Simulation summary

At the LDA level, P substituting for S (next to 3 V) in WVS2Se2 (P3m1) (25% P) shows a DOS within ~0.4 eV of E_F of 0.401 states/eV per atom.
At the PBEsol level, the (100) surface of perovskite MgGeO3 (Pnma) (5.1 Å film) shows a surface energy σ of 1.3 J/m^2.
According to PBE, GaAlPSb (R3m) has a DOS within ~0.2 eV of E_F of 0.030 states/eV per atom.
At the PBE+D3 level, Sn substituting for Ga (site 2 of 2) in In2GaSe3 (P1) (1 in 6) (remark: doubtful: it includes the strain energy of another functional's geometry) shows a substitutional energy of 1.3 eV.